Simulation summary

[HSE06] sinoite (Si2N2O), +1.12% shear deformation between [001] and [100]: calculated energy gap = 6.6 eV
[optB88-vdW] trigonal Al3 N1 P2 (space group P3m1), pressure: 5 GPa: calculated energy gap = 0.2 eV
[HSE06] Zr2VAlN2 (space group Imm2): calculated energy gap = 0.0 eV
[HISS] tetragonal Ga1 Mo1 Nb1 Sc1 (space group P4mm), +1% biaxial (110) strain at constant perpendicular cell length: calculated energy gap = 0.0 eV
[r2SCAN] rhombohedral Ga2 In2 N5 Ti1 (space group R3m): calculated energy gap = 0.0 eV
[PBEsol] orthorhombic Al3 Ni2 (space group Immm), +2% biaxial (100) strain at constant perpendicular cell length: calculated energy gap = 0.0 eV
[PBEsol] hexagonal Al3 Cu2 Pt1 Zr3 (space group P-62m): calculated energy gap = 0.0 eV
[GW (G₀W₀@r2SCAN)] rhombohedral Cd2 Pb2 Se1 Te3 (space group R3m): calculated energy gap = 1.3 eV
[r2SCAN+rVV10] BeZn4S4Te (space group R3m), -3.6% uniaxial strain along [11-20]: calculated energy gap = 0.3 eV
[TPSS] tetragonal Ge2 Mo1 Ni2 Pd1 (space group P4mm), ε_[001] = -1.5%, uniaxial: calculated energy gap = 0.0 eV
[HSE06] monoclinic C2 Hf5 Zr1 (space group C2/m): calculated energy gap = 0.0 eV
[vdW-DF3-opt1] cubic Bi1 In1 Nb6 (space group Pm-3): calculated energy gap = 0.0 eV